scalar-relativistic MP2 gives the C + In system (two neutral atoms in free space) (state: lowest found, energy reference: free atoms) (remark: not checked against measurements) an interaction energy at a separation of 1 Å of 47.67 eV, an interaction energy at a separation of 1.1 Å of 30.29 eV, an interaction energy at a separation of 1.2 Å of 18.96 eV, an interaction energy at a separation of 1.3 Å of 11.69 eV, an interaction energy at a separation of 1.4 Å of 6.443 eV and an interaction energy at a separation of 1.5 Å of 3.177 eV.
scalar-relativistic PBE0 gives the Si + I system (two neutral atoms in free space) (state: lowest found, energy reference: free atoms) (remark: not checked against measurements) an interaction energy at a separation of 2 Å of -1.282 eV and an interaction energy at a separation of 2.2 Å of -2.873 eV.
scalar-relativistic LDA gives the F + Ni system (two neutral atoms in free space) (state: lowest found, energy reference: free atoms) (remark: not checked against measurements) an interaction energy at a separation of 0.9 Å of 47.62 eV, an interaction energy at a separation of 1 Å of 25.42 eV, an interaction energy at a separation of 1.1 Å of 11.71 eV, an interaction energy at a separation of 1.2 Å of 3.513 eV, an interaction energy at a separation of 1.3 Å of -1.197 eV and an interaction energy at a separation of 1.4 Å of -3.765 eV.
scalar-relativistic Hartree-Fock predicts that an isolated pair of neutral V and Nb atoms (lowest electronic state found, relative to the separate atoms) (remark: not checked against measurements) has an interaction energy at a separation of 0.25 Å of 9766.9 eV, an interaction energy at a separation of 0.3 Å of 6504.1 eV, an interaction energy at a separation of 0.35 Å of 4357.1 eV, an interaction energy at a separation of 0.4 Å of 3016.7 eV, an interaction energy at a separation of 0.45 Å of 2168.9 eV and an interaction energy at a separation of 0.5 Å of 1594.9 eV.
scalar-relativistic ωB97M-V gives an isolated pair of neutral Ag and In atoms (lowest electronic state found, relative to the separate atoms) (remark: not checked against measurements) an interaction energy at a separation of 2.4 Å of -1.407 eV.
scalar-relativistic LDA predicts that the Cd + Ir system (two neutral atoms in free space) (state: lowest found, energy reference: free atoms) (remark: not checked against measurements; lacks spin-orbit coupling, which matters here) has an interaction energy at a separation of 1.1 Å of 177.2 eV, an interaction energy at a separation of 1.2 Å of 113.7 eV, an interaction energy at a separation of 1.3 Å of 72.94 eV, an interaction energy at a separation of 1.4 Å of 46.62 eV, an interaction energy at a separation of 1.5 Å of 29.57 eV and an interaction energy at a separation of 1.6 Å of 18.46 eV.
scalar-relativistic CCSD(T) gives the Na + W system (two neutral atoms in free space) (state: lowest found, energy reference: free atoms) (remark: not checked against measurements; lacks spin-orbit coupling, which matters here) an interaction energy at a separation of 1.5 Å of 12.82 eV.
scalar-relativistic PBE0 predicts that the Hg + Tl system (two neutral atoms in free space) (state: lowest found, energy reference: free atoms) (remark: not checked against measurements) has an interaction energy at a separation of 1 Å of 407.2 eV and an interaction energy at a separation of 1.1 Å of 263.3 eV.
scalar-relativistic ωB97M-V predicts that the S + Co system (two neutral atoms in free space) (state: lowest found, energy reference: free atoms) (remark: not checked against measurements) has an interaction energy at a separation of 1.8 Å of -2.824 eV.
scalar-relativistic LDA gives the Zr + In system (two neutral atoms in free space) (state: lowest found, energy reference: free atoms) (remark: not checked against measurements) an interaction energy at a separation of 0.7 Å of 966.5 eV, an interaction energy at a separation of 0.8 Å of 572.9 eV, an interaction energy at a separation of 0.9 Å of 349.0 eV, an interaction energy at a separation of 1 Å of 221.0 eV, an interaction energy at a separation of 1.1 Å of 144.4 eV and an interaction energy at a separation of 1.2 Å of 96.17 eV.
scalar-relativistic LDA predicts that an isolated pair of neutral Ca and Tl atoms (lowest electronic state found, relative to the separate atoms) (remark: not checked against measurements) has an interaction energy at a separation of 0.7 Å of 729.4 eV, an interaction energy at a separation of 0.8 Å of 439.1 eV and an interaction energy at a separation of 0.9 Å of 275.5 eV.
scalar-relativistic PBE0 predicts that the Ar + Sr system (two neutral atoms in free space) (state: lowest found, energy reference: free atoms) (remark: not checked against measurements) has an interaction energy at a separation of 1.2 Å of 68.94 eV, an interaction energy at a separation of 1.3 Å of 49.19 eV, an interaction energy at a separation of 1.4 Å of 35.11 eV, an interaction energy at a separation of 1.5 Å of 25.21 eV, an interaction energy at a separation of 1.6 Å of 18.12 eV and an interaction energy at a separation of 1.8 Å of 9.280 eV.